DFT results

When the initial uptake of HfI4 after the inhibitor bis(dimethylamino)dimethylsilane (100 Pa; a layer with a one-molecule gap in each cell wherever it stays) on clean W(110) vs. a-Si3N4, σ(NH2) = 4.3 nm⁻², σ(NH) = 4.3 nm⁻² (precursor at 10 Pa) is calculated with transition-state theory on rev-vdW-DF2//r²SCAN+rVV10 (no better than guessing on published processes) (remark: this method missed its lab check on sticking probabilities; first steps on ideal surfaces, not a film's selectivity; one patch of a glass that a learned potential made; the slab has a lower form; this approach missed its lab check on selectivity; uptake on Si3N4 may be too high; uptake on W(110) may be too high), the log10 of the uptake rate on W(110) over that on Si3N4 (150 °C) is 0.0, the log10 of the uptake rate on W(110) over that on Si3N4 (250 °C) is 0.0 and the log10 of the uptake rate on W(110) over that on Si3N4 (350 °C) is 0.0.